NbAlO4 (Cmmm, orthorhombic), +1% biaxial strain in the (100) plane
functional: TM
calculated band gap: 1.5 eV

C40 VSi2 (P6_222, hexagonal), -1.2% uniaxial strain along [11-20]
functional: WC
electronic density of states near the Fermi level (within about 0.2 eV): 0.586 states/eV per atom

ordered Ga0.25Al0.75Sb0.75As0.25 (Pmm2, orthorhombic), +1.5% biaxial strain in the (100) plane
functional: BEEF-vdW
V/N: 29 Å³ per atom

CoSnCl5F (P1), at 2 GPa
functional: HSE
distance from cobalt to the furthest atom in its first coordination sphere: 2.464 angstrom
volumetric change: -5.762 %